According to r²SCAN+rVV10, Sb4As2Te3 (#2) has a theoretical density of 6.18 g/cm³, an energy above the lowest-energy combination of other phases of 13 meV/atom, an E_coh per atom of 2.82 eV/atom and a DOS at the Fermi level of 0.03 per eV per atom. At the r²SCAN+rVV10 level, CuCr2As2 (#129) shows a theoretical density of 6.81 g/cm³, an energy above the lowest-energy combination of other phases of 180 meV/atom, an E_coh per atom of 3.70 eV/atom and a DOS at the Fermi level of 0.46 per eV per atom. According to DFT-r2SCAN, Fe32AsSe8S23 (Cmm2) has a theoretical density of 4.15 g/cm³, an energy above the lowest-energy combination of other phases of 11 meV/atom, an E_coh per atom of 4.25 eV/atom and a DOS at the Fermi level of 0.18 per eV per atom. At the DFT-r2SCAN level, CrScFeYN4 (#8) shows a theoretical density of 5.68 g/cm³ and an E_coh per atom of 5.67 eV/atom. At the r²SCAN+U level, VRhOF4 (#2) shows a theoretical density of 4.72 g/cm³ and an energy above the lowest-energy combination of other phases of 53 meV/atom. At the r²SCAN+rVV10 level, HoOBr (#129) shows a theoretical density of 7.31 g/cm³ and an energy above the lowest-energy combination of other phases of -113 meV/atom. At the DFT-r2SCAN level, Pd14FeHf5 (#83) shows a theoretical density of 12.93 g/cm³, an E_coh per atom of 5.48 eV/atom and a DOS at the Fermi level of 0.12 per eV per atom. According to DFT-r2SCAN, BaGeP3 (Cmcm) has a theoretical density of 3.80 g/cm³ and an E_coh per atom of 3.78 eV/atom. According to DFT-r2SCAN, Rh13Mn3Er4B4 (#38) has a theoretical density of 10.26 g/cm³, an energy above the lowest-energy combination of other phases of 162 meV/atom and a DOS at the Fermi level of 0.67 per eV per atom. At the DFT-r2SCAN level, TlCs2GeTe4 (#5) shows a theoretical density of 5.27 g/cm³, an energy above the lowest-energy combination of other phases of 31 meV/atom and an E_coh per atom of 2.72 eV/atom. At the r²SCAN+U level, Sc2NiO4 (#2) shows a theoretical density of 4.57 g/cm³ and an energy above the lowest-energy combination of other phases of 49 meV/atom. At the r²SCAN+rVV10 level, HfSbSiSe6 (P-1) shows a theoretical density of 5.55 g/cm³, an energy above the lowest-energy combination of other phases of 42 meV/atom, an E_coh per atom of 4.11 eV/atom and a DOS at the Fermi level of 0.19 per eV per atom.